[HSE06 on r2SCAN geometries] underdense amorphous InGaZnO4 of density 5.53 g/cm³, O atom (bonded to 1 In, 1 Ga and 1 Zn; 2.64 Å from the defect) at an O vacancy (charge +2; the missing O was bonded to 2 In, 1 Ga and 1 Zn; nearest metals Ga at 2.0 Å, Zn at 2.0 Å, In at 2.2 Å, In at 2.7 Å and In at 2.8 Å) (remark: such values missed their lab check; a learned potential made the glass): ¹⁷O NMR quadrupolar coupling parameter C_Q = 5.97 MHz